r2SCAN+rVV10 gives trigonal MgTmNaCl₆ (space group P3̄1c, trigonal) a field gradient's asymmetry (Cl) of 0.14, a quadrupole coupling size (Cl) of 10.8 MHz and a highest NQR line (Cl) of 5.40 MHz.

r2SCAN predicts that LaAu5 (space group P6/mmm) has an absorption of a small sphere in water (400 to 700 nm) of 26 μm²/μm³ and an absorption of a small sphere in water (700 to 1350 nm) of 5.6 μm²/μm³.

r2SCAN gives SrNi5Si3 (space group Cmcm) a reflectance (450 nm) of 50 %, a reflectance (550 nm) of 56 %, a reflectance (633 nm) of 59 % and a reflectance (650 nm) of 59 %.

r2SCAN+rVV10 predicts that triclinic C₁₀H₆N₂O₂ (space group P1̄, triclinic) has an elastic constant (C44) of 6.7 GPa, an elastic constant (C55) of 9.5 GPa, an elastic constant (C66) of 6.0 GPa, an elastic constant (C14) of 0.3 GPa, an elastic constant (C15) of 0.3 GPa and an elastic constant (C16) of -0.3 GPa.

r2SCAN+rVV10 gives C14H13NO4S (space group P21) a mean Bader charge (C) of 0.10 e, a mean Bader charge (H) of 0.15 e, a mean Bader charge (O) of -1.31 e, a mean Bader charge (N) of -1.40 e and a mean Bader charge (S) of 3.18 e.

r2SCAN+rVV10 predicts that Sn2(BF4)F3 (space group Pnma) has an electron density of states mass of 1.2 m_e, an effective density of conduction states at 300 K of 3.4e+19 per cm³, a distance to the next conduction band of 0.04 eV, a hole mass of 7.8 m_e, a hole density of states mass of 8.9 m_e and an effective density of valence states at 300 K of 6.7e+20 per cm³.

r2SCAN predicts that orthorhombic Ni₆SiB₂ (space group Immm, orthorhombic) has a permittivity at 633 nm (ε1) of -5.1 and a permittivity at 633 nm (ε2) of 19.

r2SCAN+U gives monoclinic Ni₂P₅O₁₅ (space group P2/c, monoclinic) a site moments (Ni) of 1.86 μB.